First-principles data

DFT-r2SCAN predicts that ordered BeTe0.5Se0.5 [Cmmm] has an electron effective mass of 0.44 electron masses.

DFT-HSE06 predicts that Sr2Zn4GaSnGe2 [Amm2] has a density of states within about 0.2 eV of the Fermi level of 0.175 states/eV per atom.

DFT-HSE06 gives W2Al [I4/mcm] a density of states within about 0.2 eV of the Fermi level of 0.359 states/eV per atom, a shear modulus (Hill average) of 121.8 GPa, a Young's modulus (Hill average) of 315.6 GPa, an elastic constant C11 of 396.7 GPa, an elastic constant C12 of 221.1 GPa and an elastic constant C13 of 163.5 GPa.

WC gives Sr2ScTaO6 [P4/mmm] a formation energy of -3.25 eV per atom.